Simulation summary

formula  symmetry  system  functional  remark  result
PuNiC$_2$  Amm2  -  vdW-DF-cx+SOC  -  magnetic moment per atom 1.18 μB/atom
In$_2$Ge$_2$O$_7$  Fd-3m  As on the O site (As$_\text{O}$) (4-fold site), 1 of 28 replaced  r2SCAN meta-GGA  -  total spin magnetic moment of the cell 1 μ_B; highest spin moment of any atom 0.275 μ_B
MgPbSSe  P-6m2  (11-20) facet, 8.0 Å slab  HISS  -  ionization potential (IP) 5.85 eV
MnNi$_2$Al$_3$  P4/mmm  -  MACE-MPA-0 (machine-learned potential)  without LO-TO splitting  ω$_{max}$(Γ) 313 cm^-1
BaCuAsS$_4$  I-4  Se on the S site (Se$_\text{S}$), doped with 3.12% selenium  HSE06 hybrid DFT  doubtful: the cell isn't fully relaxed  calculated widest band gap in the vicinity of the Fermi level 2.390 eV; calculated electronic gap between occupied and empty levels 2.390 eV
ScZr$_2$Au$_6$  C2/m  (010) facet, 15.3 Å slab  HSE06 hybrid DFT  -  average DOS within approximately ±0.2 eV of the Fermi level 0.332 states/eV per atom
Mg3PdAl3Ge2  P-62m  As substituting for Ge, 8.33% As  HSE06 hybrid DFT  -  average DOS within approximately ±0.4 eV of the Fermi level 0.167 states/eV per atom
Ta$_3$W$_{12}$Mo  C2/m  Bi on the W site (Bi$_\text{W}$) (site 5 of 6), 1 of 36 replaced  r²SCAN+D3(BJ)+SOC  doubtful: it includes the strain energy of another functional's geometry  substitution energy 3.33 eV
TiTaMo2  P4mm  (110) surface, 8.9 Å film  r²SCAN+SOC  -  WF 4.57 eV
WV$_3$SeTe$_7$  Cm  neutral interstitial O (O$_\text{i}$), supercell size: 36 atoms  SOGGA11  doubtful  average DOS within approximately ±0.4 eV of the Fermi level 0.532 states/eV per atom; degree of spin polarisation around E$_F$ -2.32 %; total spin magnetic moment of the cell 2.013 μ_B; highest spin moment of any atom 0.824 μ_B
BaBiBO$_4$  C2/m  (001) facet, 12.8 Å slab  r²SCAN+D3(BJ)-ATM  -  surface energy 0.37 J/m2
Zr$_2$CuGe$_4$  Cmcm  -  DFT (PBEsol)  -  V/N 16.8 Å3/atom